Calculated properties

formula & system & theory & remark & reaction energy for HCl(g) → Cl(absorbed) + ½ H2(g) (negative if exothermic) [eV] & energy referenced to chlorine adsorbed on the surface [eV] \\
\hline
subsurface Cl_i in Rh(110) & 1.6 Cl atoms/nm², lowest-energy site 2.15–4.3 Å below the surface & rev-vdW-DF2 & this method missed its lab check on pure metals; metastable, as a structure with a displaced host atom lies over 1 eV lower & 6.19 & 7.62 \\